First-principles data

actinium oxyfluoride (AcOF) [F-43m] by r²SCAN+rVV10 -> max. thickness-shear k² 8.4 %, maximum effective transverse piezoelectric coefficient e31,f 0.88 C m⁻², maximum energy harvesting figure of merit e31,f²/ε 6.6 GPa
half-Heusler RuSbV by r2SCAN -> max. thickness-shear k² 24.0 %, maximum effective transverse piezoelectric coefficient e31,f 3.58 C m⁻², maximum energy harvesting figure of merit e31,f²/ε 26.6 GPa